Relaxed structures from a DFT study of these cases:
- P on Si's site with added H near the interface of SiO2 on Si(001) (model 3)
- P on Si's site near the interface of SiO2 on Si(001) (model 3)

They can include metastable forms and reference structures, such as a clean host or a free molecule. Learned potentials proposed many of the starting structures, and made any amorphous part.

A periodic cell (H6O69PSi132, charge +1), relaxed in r2SCAN:
208
Lattice="10.8886 0 0 0 10.8886 0 0.5359 0.1607 30.0152" pbc="T T T"
O 8.3 2.729 0.249
O 2.808 8.216 0.154
Si 4.384 4.084 0.62
Si 1.664 7.118 0.608
Si 3.932 9.335 0.62
Si 1.278 1.28 0.683
Si 9.139 9.092 0.743
Si 7.245 1.572 0.772
Si 7.435 7.393 0.767
Si 9.412 3.791 0.855
Si 2.814 5.417 1.833
Si 5.565 8.23 1.941
Si 2.825 0.059 1.958
Si 8.294 5.538 1.972
Si 0.084 8.214 1.972
Si 5.653 2.764 2.053
Si 8.3 10.854 2.084
Si 10.924 2.616 2.159
Si 4.198 6.785 3.248
Si 4.203 1.405 3.33
Si 1.464 4.107 3.301
Si 1.436 9.599 3.331
Si 6.944 4.188 3.386
Si 9.688 6.813 3.374
Si 6.824 9.596 3.396
Si 9.611 1.287 3.51
Si 2.827 8.183 4.617
Si 2.83 2.771 4.68
Si 8.265 2.769 4.738
Si 0.137 5.456 4.722
Si 5.528 5.501 4.712
Si 8.255 8.201 4.679
Si 5.511 0.068 4.757
Si 0.124 10.875 4.807
Si 1.485 6.853 6.044
Si 4.142 9.553 6.045
Si 1.469 1.418 6.076
Si 6.884 1.435 6.093
Si 4.173 4.138 6.063
Si 9.64 4.116 6.082
Si 6.892 6.867 6.063
Si 9.597 9.536 6.097
Si 2.806 0.04 7.418
Si 8.252 0.057 7.434
Si 5.529 2.796 7.436
Si 10.989 2.762 7.444
Si 2.824 5.505 7.43
Si 8.255 5.491 7.407
Si 5.522 8.229 7.42
Si 10.983 8.185 7.416
Si 4.159 1.427 8.757
Si 9.607 1.419 8.807
Si 1.457 4.137 8.781
Si 6.892 4.157 8.794
Si 9.617 6.839 8.771
Si 4.172 6.876 8.804
Si 1.428 9.577 8.772
Si 6.865 9.607 8.785
Si 5.5 0.104 10.13
Si 2.821 2.782 10.137
Si 10.972 5.48 10.128
Si 8.239 8.216 10.094
Si 10.976 10.939 10.146
Si 8.245 2.801 10.164
Si 5.535 5.516 10.163
Si 2.792 8.248 10.15
Si 1.472 1.414 11.492
Si 6.817 1.488 11.506
Si 4.161 4.148 11.519
Si 9.628 4.153 11.527
Si 1.426 6.846 11.479
Si 6.905 6.887 11.501
Si 9.575 9.578 11.458
Si 4.13 9.664 11.493
Si 11.016 2.768 12.843
Si 10.91 8.182 12.796
Si 5.516 8.299 12.772
Si 8.16 10.944 12.758
Si 2.802 0.112 12.94
Si 2.808 5.527 12.863
Si 8.27 5.529 12.88
Si 5.488 2.844 12.956
Si 9.583 1.359 14.055
Si 4.188 6.965 14.137
Si 1.384 9.509 14.117
Si 6.823 9.643 14.174
Si 1.501 4.089 14.255
Si 6.884 4.256 14.282
Si 9.582 6.906 14.276
Si 4.145 1.494 14.384
Si 10.828 10.785 15.404
Si 8.264 2.754 15.472
Si 2.778 8.252 15.504
Si 11.041 5.562 15.576
Si 5.677 5.869 15.57
Si 8.145 8.303 15.555
Si 5.544 0.095 15.65
Si 3.031 3.071 15.796
O 1.011 0.912 16.135
Si 10.134 3.658 16.433
Si 7.224 1.213 16.925
Si 4.227 4.736 16.919
Si 1.783 6.655 16.91
Si 4.06 9.622 16.875
Si 9.32 9.784 16.913
P 6.961 7.074 17.002
Si 0.793 2.05 17.261
O 2.283 2.687 17.268
O 8.327 0.108 17.427
O 2.981 5.683 17.453
H 3.201 10.485 17.737
O 6.732 2.103 18.19
O 5.068 4.158 18.185
O 1.001 7.274 18.184
Si 5.52 8.433 18.22
O 9.89 9.005 18.236
O 11.117 1.312 18.564
Si 6.34 3.496 18.933
O 7.601 4.519 18.998
O 9.495 6.48 19.012
Si 10.548 7.711 18.976
O 6.16 9.695 19.084
O 4.932 7.389 19.335
Si 8.816 5.239 19.836
H 9.852 4.23 20.052
Si 10.947 1.239 20.174
O 5.878 3.111 20.416
O 11.032 8.143 20.454
O 4.786 0.684 20.587
O 9.37 1.201 20.554
Si 5.778 10.291 20.568
O 0.761 2.563 20.717
O 0.733 10.753 20.716
Si 4.771 7.512 20.957
O 3.336 2.796 21.063
Si 4.812 2.19 21.216
O 8.281 5.84 21.235
O 3.251 7.126 21.349
O 7.116 10.824 21.259
O 1.749 4.888 21.394
O 5.084 9.056 21.361
Si 10.972 9.439 21.423
Si 1.892 3.273 21.615
Si 8.624 0.257 21.654
O 5.799 6.519 21.692
O 9.411 9.738 21.724
Si 2.495 6.029 22.265
Si 7.131 5.908 22.368
O 5.32 2.243 22.754
O 0.831 9.146 22.813
O 6.883 4.411 22.914
O 8.677 1.008 23.068
O 1.603 2.79 23.121
O 3.628 5.242 23.115
O 1.488 6.699 23.326
O 7.586 6.889 23.572
Si 6.116 3.257 23.746
H 1.888 3.303 23.885
Si 0.7 7.976 23.927
O 10.051 7.569 24.153
Si 8.114 1.117 24.573
O 7.13 2.393 24.652
Si 3.899 5.03 24.685
O 5.106 3.977 24.777
Si 8.64 7.124 24.78
O 7.315 10.639 24.937
O 2.562 4.332 25.295
O 1.321 8.475 25.318
O 4.213 6.452 25.362
O 9.379 1.378 25.541
O 8.794 5.702 25.552
O 8.113 8.278 25.801
O 5.558 8.722 25.753
H 2.807 10.479 25.775
Si 6.995 9.447 25.988
O 0.774 2.664 26.208
Si 4.628 7.582 26.447
Si 2.157 9.33 26.414
Si 2.041 3.568 26.627
Si 10.184 2.177 26.686
Si 9.028 5.12 27.042
O 3.297 8.317 27.01
O 9.368 3.531 27.066
O 3.224 2.639 27.203
O 5.418 4.132 27.444
O 6.981 10.139 27.461
O 5.457 6.808 27.612
O 1.148 9.882 27.562
O 5.416 1.422 27.724
O 1.704 4.705 27.713
O 10.264 5.978 27.673
O 10.395 1.119 27.898
O 7.689 5.366 27.906
Si 4.631 2.812 27.973
Si 6.102 5.424 28.158
Si 6.178 0.208 28.49
Si 0.623 5.511 28.595
Si 11.068 10.691 28.576
O 9.943 9.682 29.176
O 1.394 6.747 29.29
H 7.679 7.336 29.348
O 5.1 10.187 29.291
O 7.223 0.914 29.493
O 4.395 3.11 29.557
H 2.303 2.367 29.67
O 10.907 4.484 29.671
O 5.813 5.321 29.756
O 0.989 0.268 29.896

A periodic cell (H6O69PSi132, net moment 1 μB), relaxed in r2SCAN:
208
Lattice="10.8886 0 0 0 10.8886 0 0.5359 0.1607 30.0152" pbc="T T T"
O 2.815 8.215 0.148
O 8.307 2.728 0.246
Si 4.39 4.086 0.621
Si 1.671 7.118 0.609
Si 3.939 9.333 0.62
Si 1.285 1.281 0.682
Si 9.148 9.092 0.744
Si 7.252 1.571 0.773
Si 7.444 7.393 0.77
Si 9.417 3.79 0.858
Si 2.82 5.416 1.834
Si 5.572 8.229 1.941
Si 2.831 0.058 1.957
Si 8.302 5.537 1.975
Si 0.092 8.214 1.973
Si 5.66 2.766 2.052
Si 8.307 10.854 2.083
Si 0.041 2.614 2.159
Si 4.206 6.784 3.25
Si 4.21 1.404 3.331
Si 1.472 4.105 3.302
Si 1.445 9.598 3.334
Si 6.952 4.186 3.39
Si 9.697 6.812 3.377
Si 6.832 9.595 3.398
Si 9.619 1.285 3.512
Si 2.836 8.182 4.62
Si 2.838 2.771 4.682
Si 8.274 2.766 4.741
Si 0.148 5.455 4.724
Si 5.536 5.5 4.714
Si 8.264 8.201 4.682
Si 5.52 0.067 4.758
Si 0.132 10.875 4.809
Si 1.495 6.852 6.049
Si 4.152 9.551 6.048
Si 1.478 1.417 6.08
Si 6.892 1.433 6.098
Si 4.181 4.136 6.066
Si 9.654 4.111 6.083
Si 6.902 6.865 6.066
Si 9.606 9.535 6.101
Si 8.261 0.056 7.439
Si 5.537 2.794 7.439
Si 2.834 5.504 7.435
Si 8.27 5.488 7.404
Si 5.533 8.228 7.424
Si 10.993 8.186 7.42
Si 2.815 10.927 7.42
Si 11 2.76 7.452
Si 4.165 1.426 8.761
Si 9.618 1.415 8.817
Si 1.468 4.136 8.791
Si 6.91 4.155 8.789
Si 9.628 6.835 8.771
Si 4.184 6.874 8.809
Si 1.438 9.579 8.777
Si 6.875 9.605 8.791
Si 5.508 0.105 10.133
Si 2.833 2.78 10.146
Si 10.98 5.482 10.135
Si 8.252 8.211 10.096
Si 8.253 2.802 10.168
Si 5.558 5.513 10.157
Si 2.799 8.247 10.154
Si 10.987 10.936 10.158
Si 1.475 1.421 11.506
Si 6.828 1.483 11.511
Si 4.194 4.149 11.512
Si 9.637 4.151 11.534
Si 1.441 6.844 11.487
Si 6.918 6.885 11.508
Si 9.585 9.563 11.464
Si 4.138 9.664 11.498
Si 2.836 5.514 12.845
Si 10.918 8.169 12.815
Si 5.526 8.3 12.778
Si 8.178 10.938 12.751
Si 2.808 0.114 12.942
Si 11.02 2.776 12.858
Si 8.279 5.529 12.895
Si 5.509 2.845 12.967
Si 9.55 1.382 14.053
Si 4.19 6.965 14.131
Si 1.381 9.521 14.125
Si 1.513 4.133 14.23
Si 6.833 9.65 14.175
Si 6.91 4.244 14.308
Si 9.606 6.883 14.307
Si 4.146 1.5 14.387
Si 10.817 10.816 15.391
Si 8.322 2.768 15.5
Si 2.765 8.24 15.497
Si 11.039 5.48 15.584
Si 5.678 5.867 15.566
Si 8.157 8.305 15.553
Si 5.551 0.104 15.652
Si 3.009 3.083 15.779
O 0.974 0.972 16.107
Si 10.029 3.741 16.746
Si 7.23 1.25 16.911
Si 4.207 4.741 16.904
Si 1.741 6.637 16.884
Si 4.054 9.62 16.854
Si 9.318 9.806 16.909
P 6.957 7.081 16.999
O 2.256 2.714 17.245
Si 0.747 2.096 17.256
O 8.316 0.122 17.426
O 2.97 5.696 17.44
H 3.194 10.484 17.716
O 6.73 2.12 18.199
O 5.04 4.163 18.181
O 0.988 7.278 18.175
Si 5.51 8.432 18.201
O 9.885 9.027 18.241
O 11.188 1.25 18.56
Si 6.312 3.508 18.932
O 7.544 4.56 19.048
O 9.472 6.509 19.03
Si 10.542 7.724 18.965
O 6.152 9.688 19.081
O 4.924 7.391 19.33
Si 8.797 5.259 19.839
H 9.82 4.244 20.076
Si 10.958 1.222 20.152
O 5.834 3.114 20.414
O 11.036 8.151 20.449
O 9.373 1.174 20.522
O 4.778 0.671 20.596
Si 5.776 10.283 20.559
O 0.729 2.564 20.715
O 0.743 10.758 20.755
Si 4.767 7.512 20.946
O 3.306 2.76 21.099
Si 4.793 2.178 21.217
O 8.287 5.869 21.254
O 7.114 10.815 21.255
O 1.75 4.883 21.378
O 3.246 7.128 21.352
O 5.086 9.051 21.365
Si 10.973 9.434 21.427
Si 8.627 0.25 21.632
Si 1.86 3.267 21.613
O 5.785 6.514 21.693
O 9.412 9.732 21.737
Si 2.493 6.021 22.253
Si 7.122 5.913 22.365
O 5.318 2.235 22.755
O 0.827 9.129 22.822
O 6.881 4.41 22.907
O 8.675 1.017 23.044
O 1.541 2.82 23.127
O 3.623 5.231 23.107
O 1.483 6.677 23.324
O 7.558 6.885 23.589
Si 6.116 3.253 23.735
H 1.855 3.331 23.881
Si 0.692 7.952 23.922
O 10.042 7.545 24.145
Si 8.123 1.121 24.55
O 7.134 2.393 24.644
Si 3.904 5.029 24.674
O 5.108 3.973 24.772
Si 8.63 7.116 24.778
O 7.332 10.64 24.93
O 2.57 4.342 25.301
O 4.226 6.454 25.346
O 1.306 8.439 25.324
O 9.391 1.386 25.518
O 8.786 5.696 25.556
O 5.566 8.728 25.747
H 2.788 10.455 25.742
O 8.12 8.277 25.802
Si 7.006 9.451 25.981
O 0.783 2.668 26.208
Si 4.638 7.582 26.433
Si 2.15 9.31 26.4
Si 2.05 3.571 26.628
Si 10.191 2.174 26.673
Si 9.032 5.114 27.042
O 3.304 8.312 26.996
O 9.372 3.524 27.062
O 3.232 2.639 27.2
O 5.427 4.131 27.44
O 6.988 10.143 27.454
O 5.469 6.806 27.597
O 1.154 9.873 27.555
O 5.422 1.421 27.722
O 1.713 4.702 27.72
O 10.273 5.971 27.665
O 10.397 1.106 27.877
O 7.698 5.36 27.913
Si 4.639 2.812 27.972
Si 6.109 5.424 28.155
Si 6.185 0.208 28.489
Si 0.628 5.51 28.596
Si 11.075 10.687 28.568
O 9.952 9.681 29.174
O 1.398 6.747 29.289
H 7.691 7.334 29.35
O 5.109 10.184 29.288
O 7.231 0.916 29.489
O 4.404 3.112 29.553
H 2.313 2.373 29.674
O 10.908 4.483 29.669
O 5.812 5.326 29.75
O 1 0.274 29.88

A periodic cell (H6O69PSi132, charge -1), relaxed in r2SCAN:
208
Lattice="10.8886 0 0 0 10.8886 0 0.5359 0.1607 30.0152" pbc="T T T"
O 2.821 8.21 0.147
O 8.315 2.725 0.245
Si 4.394 4.087 0.623
Si 1.676 7.115 0.614
Si 3.944 9.329 0.624
Si 1.289 1.278 0.685
Si 9.155 9.09 0.746
Si 7.255 1.571 0.773
Si 7.452 7.389 0.77
Si 9.426 3.783 0.862
Si 2.825 5.413 1.839
Si 5.579 8.225 1.943
Si 2.836 0.054 1.959
Si 8.312 5.533 1.977
Si 0.099 8.212 1.977
Si 5.667 2.767 2.054
Si 8.31 10.852 2.083
Si 0.046 2.606 2.166
Si 4.217 1.403 3.333
Si 1.479 4.099 3.306
Si 4.214 6.781 3.255
Si 1.452 9.595 3.341
Si 6.962 4.183 3.394
Si 9.705 6.809 3.381
Si 6.838 9.591 3.401
Si 9.622 1.279 3.517
Si 2.845 8.178 4.627
Si 2.845 2.767 4.688
Si 8.282 2.763 4.748
Si 0.156 5.451 4.729
Si 5.544 5.496 4.719
Si 8.271 8.198 4.687
Si 5.527 0.064 4.761
Si 0.138 10.872 4.816
Si 1.485 1.414 6.086
Si 6.9 1.429 6.104
Si 4.189 4.133 6.072
Si 9.665 4.106 6.09
Si 1.504 6.848 6.056
Si 6.911 6.862 6.072
Si 4.161 9.549 6.055
Si 9.614 9.531 6.108
Si 8.27 0.053 7.448
Si 5.545 2.791 7.446
Si 2.844 5.5 7.444
Si 8.281 5.484 7.408
Si 5.542 8.225 7.433
Si 11.002 8.182 7.427
Si 2.823 10.924 7.426
Si 11.01 2.757 7.463
Si 4.173 1.422 8.768
Si 9.627 1.412 8.829
Si 1.479 4.134 8.804
Si 6.922 4.152 8.792
Si 9.637 6.83 8.777
Si 4.194 6.87 8.819
Si 1.447 9.575 8.785
Si 6.886 9.601 8.802
Si 5.516 0.102 10.142
Si 10.988 5.481 10.146
Si 8.264 8.205 10.106
Si 2.848 2.778 10.158
Si 8.261 2.801 10.178
Si 5.575 5.508 10.163
Si 2.809 8.244 10.163
Si 10.996 10.929 10.169
Si 1.484 1.419 11.512
Si 6.835 1.48 11.521
Si 4.22 4.146 11.521
Si 9.645 4.15 11.545
Si 1.452 6.843 11.499
Si 6.93 6.88 11.523
Si 9.596 9.551 11.478
Si 4.148 9.66 11.51
Si 2.851 5.504 12.842
Si 10.925 8.158 12.839
Si 5.537 8.297 12.792
Si 8.19 10.936 12.753
Si 11.028 2.77 12.861
Si 8.29 5.528 12.917
Si 2.818 0.113 12.95
Si 5.533 2.846 12.99
Si 9.535 1.399 14.053
Si 4.197 6.956 14.136
Si 1.387 9.527 14.136
Si 1.512 4.146 14.219
Si 6.848 9.653 14.185
Si 6.953 4.222 14.346
Si 9.637 6.853 14.341
Si 4.153 1.502 14.397
Si 10.82 10.843 15.384
Si 2.762 8.227 15.499
Si 8.435 2.815 15.555
Si 11.011 5.379 15.618
Si 5.689 5.853 15.571
Si 8.177 8.302 15.561
Si 5.572 0.119 15.662
Si 2.988 3.085 15.773
O 0.954 1.026 16.078
Si 4.058 9.621 16.841
Si 7.266 1.298 16.9
Si 4.194 4.738 16.9
Si 1.708 6.606 16.856
Si 9.328 9.827 16.91
Si 9.928 3.857 17.05
P 6.959 7.087 17.003
Si 0.673 2.173 17.218
O 2.219 2.745 17.227
O 8.312 0.131 17.43
O 2.967 5.706 17.429
H 3.193 10.487 17.697
O 6.748 2.155 18.199
O 5.012 4.161 18.188
O 0.969 7.266 18.153
Si 5.507 8.435 18.196
O 9.896 9.053 18.247
O 11.196 1.239 18.52
Si 6.29 3.524 18.943
Si 10.543 7.736 18.956
O 7.459 4.624 19.144
O 9.445 6.558 19.068
O 6.142 9.688 19.092
O 4.923 7.395 19.335
Si 8.78 5.285 19.849
Si 10.937 1.233 20.099
H 9.772 4.278 20.192
O 5.789 3.089 20.41
O 11.072 8.168 20.434
O 9.352 1.172 20.489
O 4.743 0.651 20.618
Si 5.761 10.278 20.565
O 0.686 2.579 20.69
O 0.729 10.787 20.749
Si 4.756 7.511 20.946
O 3.263 2.741 21.114
Si 4.754 2.164 21.216
O 8.277 5.947 21.266
O 3.23 7.136 21.348
O 7.094 10.828 21.266
O 1.732 4.89 21.355
O 5.084 9.044 21.38
Si 10.971 9.453 21.4
Si 8.619 0.249 21.602
Si 1.814 3.271 21.59
O 5.749 6.508 21.72
O 9.401 9.728 21.7
Si 2.469 6.026 22.232
Si 7.111 5.925 22.358
O 5.284 2.24 22.757
O 0.806 9.15 22.813
O 6.889 4.404 22.876
O 8.688 1.001 23.029
O 1.469 2.849 23.111
O 3.589 5.23 23.098
O 1.455 6.685 23.303
O 7.519 6.873 23.619
Si 6.113 3.26 23.707
H 1.832 3.342 23.854
Si 0.67 7.963 23.898
O 10.017 7.564 24.131
Si 8.121 1.121 24.526
O 7.128 2.39 24.615
Si 3.901 5.033 24.657
O 5.125 4.002 24.753
Si 8.616 7.119 24.776
O 7.33 10.643 24.925
O 2.583 4.328 25.3
O 4.21 6.463 25.331
O 1.288 8.438 25.307
O 9.38 1.395 25.508
O 8.806 5.705 25.56
O 5.559 8.736 25.745
H 2.772 10.453 25.719
O 8.111 8.278 25.809
Si 7.001 9.456 25.976
O 0.777 2.667 26.204
Si 4.626 7.585 26.419
Si 2.134 9.309 26.379
Si 2.045 3.57 26.622
Si 10.183 2.175 26.664
Si 9.028 5.117 27.044
O 3.291 8.316 26.98
O 9.37 3.528 27.063
O 3.215 2.634 27.216
O 5.407 4.13 27.434
O 6.984 10.149 27.449
O 1.143 9.876 27.538
O 5.451 6.805 27.585
O 5.413 1.42 27.723
O 1.701 4.712 27.701
O 10.256 5.972 27.696
O 10.387 1.105 27.867
O 7.68 5.357 27.896
Si 4.628 2.81 27.976
Si 6.093 5.424 28.144
Si 6.184 0.21 28.489
Si 0.627 5.506 28.602
Si 11.073 10.69 28.559
O 9.957 9.683 29.174
O 1.402 6.741 29.294
H 7.699 7.329 29.35
O 5.113 10.182 29.29
O 7.231 0.922 29.484
O 4.407 3.109 29.559
H 2.32 2.379 29.688
O 10.928 4.466 29.674
O 5.804 5.328 29.741
O 1.01 0.282 29.861

A periodic cell (H6O69PSi132, charge -1), relaxed in r2SCAN:
208
Lattice="10.8886 0 0 0 10.8886 0 0.5359 0.1607 30.0152" pbc="T T T"
O 2.799 8.195 0.136
O 8.312 2.708 0.235
Si 1.646 7.107 0.605
Si 3.914 9.32 0.614
Si 1.268 1.282 0.716
Si 4.375 4.11 0.654
Si 7.437 7.373 0.746
Si 9.123 9.093 0.727
Si 7.234 1.575 0.773
Si 9.43 3.769 0.832
Si 2.795 5.413 1.846
Si 8.312 5.517 1.946
Si 5.563 8.208 1.917
Si 2.817 0.032 1.96
Si 0.073 8.207 1.957
Si 5.661 2.77 2.056
Si 8.284 10.84 2.075
Si 10.923 2.615 2.175
Si 4.207 6.763 3.24
Si 4.214 1.378 3.319
Si 1.474 4.084 3.316
Si 1.442 9.563 3.33
Si 6.976 4.162 3.382
Si 9.7 6.783 3.359
Si 6.825 9.559 3.387
Si 9.616 1.254 3.5
Si 2.837 8.145 4.613
Si 5.517 0.029 4.747
Si 2.842 2.731 4.676
Si 8.278 2.726 4.736
Si 0.144 5.426 4.723
Si 5.542 5.463 4.69
Si 8.259 8.156 4.667
Si 0.129 10.836 4.795
Si 4.2 4.089 6.047
Si 1.506 6.807 6.043
Si 4.158 9.503 6.038
Si 1.487 1.365 6.065
Si 6.903 1.381 6.087
Si 9.663 4.06 6.075
Si 6.905 6.807 6.051
Si 9.613 9.482 6.08
Si 5.548 2.74 7.423
Si 11.009 2.697 7.437
Si 2.851 5.446 7.416
Si 8.268 5.423 7.39
Si 10.997 8.132 7.405
Si 5.537 8.162 7.406
Si 2.818 10.868 7.408
Si 8.271 10.88 7.421
Si 4.187 1.356 8.735
Si 9.634 6.766 8.741
Si 9.638 1.335 8.801
Si 1.492 4.066 8.762
Si 6.93 4.075 8.786
Si 4.198 6.805 8.801
Si 1.448 9.512 8.767
Si 6.899 9.517 8.763
Si 2.853 2.701 10.114
Si 5.583 5.441 10.144
Si 10.991 5.404 10.085
Si 8.272 8.128 10.084
Si 2.801 8.171 10.141
Si 5.532 10.9 10.087
Si 8.272 2.697 10.159
Si 10.996 10.852 10.159
Si 1.509 1.336 11.482
Si 6.867 1.328 11.488
Si 4.226 4.052 11.473
Si 9.679 4.058 11.488
Si 1.424 6.758 11.452
Si 6.952 6.799 11.505
Si 9.608 9.457 11.473
Si 4.166 9.585 11.461
Si 5.539 8.223 12.747
Si 11.057 2.689 12.827
Si 2.842 5.429 12.761
Si 10.915 8.047 12.84
Si 8.194 10.787 12.791
Si 5.55 2.704 12.889
Si 8.327 5.403 12.857
Si 2.84 10.91 12.914
Si 9.605 1.27 14.021
Si 4.223 6.821 14.038
Si 1.428 9.416 14.098
Si 1.569 4.062 14.17
Si 6.928 4.092 14.203
Si 6.844 9.476 14.241
Si 4.196 1.408 14.342
Si 9.59 6.741 14.343
Si 5.939 5.912 15.335
Si 8.368 2.655 15.441
Si 2.862 8.141 15.44
Si 10.813 10.655 15.358
Si 11.126 5.389 15.56
Si 5.595 10.925 15.646
Si 3.124 3.06 15.694
Si 7.944 7.911 15.689
O 0.965 0.724 16.203
Si 10.105 3.623 16.696
Si 4.438 4.776 16.708
Si 1.87 6.553 16.844
Si 4.136 9.519 16.835
Si 9.246 9.56 16.795
Si 7.309 1.156 16.906
O 2.343 2.606 17.114
Si 0.831 1.994 17.191
O 3.163 5.655 17.323
O 8.332 10.835 17.373
H 3.207 10.376 17.631
P 7.004 7.197 17.792
H 9.648 4.004 18.048
O 5.231 4.112 17.978
O 10.014 8.902 18.107
O 6.911 2.069 18.22
O 1.155 7.162 18.185
Si 5.445 8.547 18.504
O 0.381 1.356 18.611
Si 6.415 3.479 18.862
Si 10.693 7.667 18.909
O 7.641 4.532 19.107
O 9.681 6.394 19.062
O 5.886 9.927 19.306
Si 8.105 6.088 19.368
O 4.649 7.64 19.625
Si 10.915 1.33 20.17
O 5.784 3.154 20.309
O 11.126 8.223 20.373
O 9.316 1.238 20.502
O 4.603 0.834 20.845
O 0.6 2.7 20.779
Si 5.62 10.472 20.801
O 0.691 10.868 20.799
O 3.218 3.031 20.997
O 7.931 6.353 20.971
Si 4.682 2.409 21.207
Si 4.566 7.74 21.232
Si 10.932 9.487 21.354
O 7.021 10.993 21.401
O 1.594 5.047 21.456
Si 8.596 0.285 21.607
Si 1.768 3.422 21.608
O 3.051 7.36 21.646
O 9.334 9.731 21.564
O 4.978 9.253 21.672
O 5.55 6.69 21.966
Si 7.031 6.146 22.291
Si 2.334 6.129 22.4
O 5.182 2.602 22.742
O 7 4.579 22.722
O 0.732 9.176 22.779
O 8.797 0.936 23.074
O 1.561 2.893 23.119
O 3.484 5.275 23.163
O 1.33 6.719 23.515
O 7.601 7.014 23.535
Si 6.193 3.501 23.622
H 2.042 3.297 23.847
Si 0.63 8.101 23.972
O 9.986 7.77 24.285
O 7.18 2.513 24.435
Si 8.097 1.181 24.498
O 5.334 4.335 24.718
Si 3.928 5.115 24.695
Si 8.573 7.238 24.799
O 7.208 10.762 24.915
O 2.742 4.207 25.336
O 1.322 8.689 25.293
O 4.056 6.566 25.377
O 9.295 1.434 25.556
O 8.744 5.813 25.566
O 5.453 8.822 25.745
O 7.986 8.368 25.809
H 2.84 10.63 25.869
Si 6.893 9.556 25.958
O 0.731 2.693 26.169
Si 2.141 9.475 26.44
Si 4.54 7.673 26.453
Si 2.005 3.572 26.624
Si 10.135 2.234 26.668
O 9.338 3.605 27.028
Si 8.948 5.181 27.039
O 3.236 8.423 27.053
O 3.078 2.619 27.361
O 5.228 4.182 27.444
O 6.913 10.221 27.437
O 1.597 4.803 27.574
O 5.382 6.86 27.586
O 1.11 9.996 27.575
O 5.347 1.471 27.737
O 7.564 5.344 27.846
O 10.141 6.031 27.761
O 10.339 1.196 27.902
Si 4.53 2.833 28.031
Si 5.986 5.455 28.131
Si 6.119 0.256 28.496
Si 0.562 5.527 28.577
Si 11.007 10.769 28.59
O 9.9 9.725 29.16
O 1.365 6.73 29.29
H 7.689 7.302 29.327
O 5.059 10.206 29.285
O 7.178 0.947 29.488
O 4.384 3.11 29.619
O 10.932 4.422 29.625
H 2.311 2.357 29.706
O 5.744 5.355 29.735
O 0.909 0.325 29.924
